Computed values

1. clean GaN(10-10) surface, neutral Sc atom on Ga's site, 1.32 nm² cell: ωB97M-V//r2SCAN+rVV10 (remark: r2SCAN+rVV10 missed its lab check) E_seg(6→surface), negative = favourable -0.54 eV, total-energy difference E_2nd layer − E_6th layer -0.17 eV, ΔE_seg from layer 6 to layer 3, negative when the atom prefers layer 3 -0.06 eV, fourth-layer segregation energy, referenced to the sixth layer, negative if favourable 0.00 eV
2. clean AlN(10-10), neutral Ga atom on Al's site, 1.23 nm² cell: r2SCAN+rVV10 (remark: this method missed its lab check) E_seg(6→surface), negative = favourable -0.33 eV, total-energy difference E_2nd layer − E_6th layer 0.09 eV, ΔE_seg from layer 6 to layer 3, negative when the atom prefers layer 3 -0.04 eV, fourth-layer segregation energy, referenced to the sixth layer, negative if favourable -0.01 eV
3. chlorine-covered germanium (110) surface, neutral C atom on Ge's site, 1.36 nm² cell: RPBE//r2SCAN+rVV10 (remark: r2SCAN+rVV10 missed its lab check; includes the strain of a crowded layer) E_seg(6→surface), negative = favourable -0.63 eV, total-energy difference E_2nd layer − E_6th layer -0.61 eV, ΔE_seg from layer 6 to layer 3, negative when the atom prefers layer 3 -0.20 eV, fourth-layer segregation energy, referenced to the sixth layer, negative if favourable -0.09 eV
4. clean GaAs(110) surface, neutral P atom on As's site, 1.35 nm² cell: HSE06-D3(BJ)//r2SCAN+rVV10 (remark: r2SCAN+rVV10 missed its lab check) E_seg(6→surface), negative = favourable 0.17 eV, total-energy difference E_2nd layer − E_6th layer -0.01 eV, ΔE_seg from layer 6 to layer 3, negative when the atom prefers layer 3 0.03 eV, fourth-layer segregation energy, referenced to the sixth layer, negative if favourable 0.00 eV
5. hydrogen-covered silicon (110) surface, neutral Bi atom on Si's site, 1.25 nm² cell: rev-vdW-DF2//r2SCAN+rVV10 (remark: r2SCAN+rVV10 missed its lab check) E_seg(6→surface), negative = favourable 0.04 eV, total-energy difference E_2nd layer − E_6th layer -0.01 eV, ΔE_seg from layer 6 to layer 3, negative when the atom prefers layer 3 0.00 eV, fourth-layer segregation energy, referenced to the sixth layer, negative if favourable -0.02 eV, segregation energy from the sixth atomic layer to the top atomic layer, with that site's H gone to the gas as ½ H2 (negative if favourable) -1.53 eV
6. chlorine-covered silicon (110) surface, neutral In atom on Si's site, 1.25 nm² cell: r2SCAN+rVV10 (remark: this method missed its lab check; includes the strain of a crowded layer) E_seg(6→surface), negative = favourable -0.24 eV, total-energy difference E_2nd layer − E_6th layer -0.06 eV, ΔE_seg from layer 6 to layer 3, negative when the atom prefers layer 3 -0.09 eV, fourth-layer segregation energy, referenced to the sixth layer, negative if favourable -0.06 eV, segregation energy from the sixth atomic layer to the top atomic layer, with that site's Cl gone to the gas as ½ Cl2 (negative if favourable) 0.98 eV
7. hydrogen-covered germanium (110) surface, neutral Sb atom on Ge's site, 1.36 nm² cell: r2SCAN+rVV10 (remark: this method missed its lab check) E_seg(6→surface), negative = favourable -0.12 eV, total-energy difference E_2nd layer − E_6th layer 0.08 eV, ΔE_seg from layer 6 to layer 3, negative when the atom prefers layer 3 0.02 eV, fourth-layer segregation energy, referenced to the sixth layer, negative if favourable 0.00 eV, segregation energy from the sixth atomic layer to the top atomic layer, with that site's H gone to the gas as ½ H2 (negative if favourable) -1.47 eV
8. H-covered Si(110), neutral Pb atom on Si's site, 1.25 nm² cell: HSE06-D3(BJ)//r2SCAN+rVV10 (remark: r2SCAN+rVV10 missed its lab check) E_seg(6→surface), negative = favourable 0.17 eV, total-energy difference E_2nd layer − E_6th layer -0.09 eV, ΔE_seg from layer 6 to layer 3, negative when the atom prefers layer 3 -0.02 eV, fourth-layer segregation energy, referenced to the sixth layer, negative if favourable -0.02 eV